We ran r2SCAN meta-GGA on B2 PdAl (Pm-3m, no. 221) and found that its formation energy is -0.89 eV per atom. As measured, PdAl (phase not stated) has a formation enthalpy of -180 kJ/mol.
When V2Si4O13 (C2, no. 5) is calculated with r²SCAN+U, the energy above competing phases is 68 meV/atom.